compound, space group, functional, result
CaY₄, I4/m, vdW-DF3-opt2, average volume per atom 32.3 Å^3/atom
PbB₂HfSe₆, R-3, DFT-PBEsol, ΘD (elastic) 209.0 K